First-principles data

## L12 Fe$_{3}$Pt, -3% isotropic strain within the (111) plane
HSE results
remark: doubtful: the cells may be in different spin or electronic states, so their differences needn't come from the stated change
lowest zone-center optical phonon frequency (negative if imaginary): 121.0 1/cm

## SrCa$_{2}$Al (space group P4mm)
GGA-PBEsol results
bulk modulus B: 23 GPa

## MnCo (space group P$\bar{6}$m2)
r²SCAN results
average volume per atom: 10 Å³ per atom

## YWO4 (space group Cmmm)
GGA-PBEsol results
bulk modulus B: 193 GPa

## InAlSb$_{2}$ (space group P$\bar{4}$m2), +1.6% isotropic strain within the (001) plane
GGA-PBEsol results
remark: without LO-TO splitting
highest-frequency Γ mode without LO–TO splitting: 308 1/cm

## MgCu$_{2}$VTe$_{4}$ (space group I$\bar{4}$2m)
PET-OMat-S (machine-learned potential) results
average volume per atom: 29 Å³ per atom

## Rb2MgCdAs2 (space group P-4m2)
GGA-PBEsol results
bulk modulus B: 26 GPa

## Ta$_{4}$AuC$_{2}$As (space group P$\bar{6}$m2)
r²SCAN results
lattice parameter a: 3.257 angstrom
c lattice constant: 12.62 angstrom
ρ$_{calc}$: 14.61 g/cm³
avg. NN distance r$_{NN}$: 2.334 angstrom

## Cs$_{2}$VMnF$_{6}$ (space group Fm$\bar{3}$m)
r²SCAN results
remark: without LO-TO splitting
highest-frequency Γ mode without LO–TO splitting: 438 1/cm

## MgLu$_{2}$GeO$_{6}$ (space group R3)
TASK results
remark: doubtful
direction-averaged hole mass m$_{h}$ (harmonic mean): 2.252 m_0

## rock salt GeC (space group Fm$\bar{3}$m)
GFN1-xTB (tight binding) results
average volume per atom: 11 Å³ per atom

## WMoN (space group P4/nmm)
r²SCAN results
ρ$_{0λ}$ along c: 29.40 10⁻¹⁶ Ω m²